Calculated properties

According to r²SCAN, Hf_Si-V_Si pair in HfSi2 (Cmcm, no. 63) (remark: not checked against measurements; the path runs obliquely to this direction) has a migration volume for diffusion along [100] of 3.3 Å³, a Vineyard prefactor for migration along a of 14 THz and an imaginary mode frequency at the transition state (absolute value), hop along a of 0.8 THz.